DFT results

We ran DFT (r2SCAN) on rhombohedral Li9Hg (space group No. 166) and found that its ρ_calc is 2.28 g/cm^3, its formation energy with respect to competing phases is 9 meV per atom, its E_coh is 1.58 eV per atom and its electronic density of states at the Fermi level N(E_F) is 0.47 per eV per atom.
We ran r2SCAN+D4 on orthorhombic W2MoTe2Se4 (space group No. 38) and found that its ρ_calc is 7.59 g/cm^3 and its formation energy with respect to competing phases is 52 meV per atom.